Task: estimate the PBEsol result for MgZn2Sn2Se5 (R3m).
Answer: volume 21.8 Å³ per atom

Task: estimate the HSE06 result for B2 YIr (No. 221) (remark: doubtful).
Answer: theoretical smallest direct gap 1.417 eV

Q: What does HSE06 give for PbS (No. 11) (at a pressure of 1.5 GPa)?
A: The lowest optical phonon at the zone centre (negative if imaginary) is 33.77 cm⁻¹.

Task: estimate the HSE06 result for GePb₅C₂ (No. 160).
Answer: theoretical band gap 0.00 eV

Q: What does PET-OMat-S (machine-learned potential) give for MgAg2Al2 (C2/m) (at 3 GPa)?
A: The lowest optical phonon at the zone centre (negative if imaginary) is 64.58 cm⁻¹.

Task: estimate the PBEsol result for Li₂ZnPbO₄ (No. 121).
Answer: lowest optical phonon at the zone centre (negative if imaginary) 103.0 cm⁻¹

Q: What does EV93 give for HgCd2S2Se (I-4m2)?
A: The electron effective mass is 0.11 electron masses.

Q: What does HSE12s give for NbZr₂C (No. 63)?
A: The volume is 16.6 Å³ per atom.